NbAg (P4/mmm) was studied in DFT-LDA, where its energy of formation equals 0.2 eV/atom.